Simulation summary

L21 Co2FeAl, (001) biaxial strain, ε = -1% / r2SCAN+rVV10 / volume 11.1 Å³/atom
intermetallic Al4RhNi (I422) / PET-OMat-S (machine-learned potential) / volume 15.3 Å³/atom
intermetallic Ta8MnMo (P-1), pressurized to 2.5 GPa / r²SCAN / volume 16.8 Å³/atom
LiAgPb2I6 (R3) / PBEsol / volume 36.1 Å³/atom
Pt5GaP (P4/mmm) / HSEsol / volume 14.6 Å³/atom
Ag2 S1 Te2 (C2/m) / r²SCAN / volume 27.4 Å³/atom
Ta2Co3Ni (R-3m) / HSE06 / volume 12.4 Å³/atom
barium rhodium germanide (BaRhGe3) (I4mm) / r²SCAN / volume 21.2 Å³/atom
CrB-type YGe / PBEsol / volume 22.0 Å³/atom
magnesium cadmium vanadium oxide (MgCdVO4) (Cm) / revPBE0 / volume 12.4 Å³/atom
intermetallic AlLa (Pm-3m) / r2SCAN+D3(BJ) / volume 27.1 Å³/atom
hafnium iron nickel silicide (HfFeNiSi2) (I-4m2), -0.8% strain applied along the [001] axis / HSE06 / volume 13.2 Å³/atom